First-principles data

r²SCAN gives VSi7C8 (space group No. 156) a ΔEf of -0.28 eV/atom.
LDA predicts that Ba2MnSe4 (space group No. 69) (remark: not the ground state; doubtful: it includes the strain energy of another functional's geometry) has a ΔEf of -1.34 eV/atom.
MACE-MPA-0 (machine-learned potential) predicts that ordered Hf0.5Ti0.5NiCuIn (space group No. 82) has a ΔEf of -0.16 eV/atom.
MACE-MPA-0 (machine-learned potential) gives ordered Ge0.5Sn0.5Se0.25Te0.75 (space group No. 12) a ΔEf of -0.22 eV/atom.
LDA predicts that La2FeTe (space group No. 166) (remark: doubtful: it includes the strain energy of another functional's geometry) has a ΔEf of -0.31 eV/atom.
HSE06 predicts that Li2SnTe3 (space group No. 44) has a ΔEf of -0.68 eV/atom.
PET-OMAD-S (machine-learned potential) gives ordered AgAl0.5Ga0.5Se2 (space group No. 82) a ΔEf of -0.49 eV/atom.
GGA-PBEsol predicts that TiZr6Bi (space group No. 143) has a ΔEf of -0.14 eV/atom.
PET-OMAD-S (machine-learned potential) predicts that LaSc4Ga5 (space group No. 123) has a ΔEf of -0.63 eV/atom.
HSE06 gives ordered Hg0.5Zn1.5SnO3 (space group No. 99) (remark: doubtful: it includes the strain energy of another functional's geometry) a ΔEf of -0.87 eV/atom.
HSE06 gives Ti2ZnN (space group No. 194) a ΔEf of -1.11 eV/atom.
AM05 gives Ti7FeN2 (space group No. 225) (remark: not the ground state) a ΔEf of -0.77 eV/atom.
HSE06 predicts that RbKAuAs (space group P21/m) has a ΔEf of -0.55 eV/atom.
PET-OMat-S (machine-learned potential) predicts that Zr2VCu3 (space group P4/mmm) has a ΔEf of 0.03 eV/atom.
r²SCAN gives Co3Ni2 (space group No. 166) a ΔEf of -0.01 eV/atom.
RPA@r2SCAN predicts that Nb2Ni (space group No. 69) has a ΔEf of -0.08 eV/atom.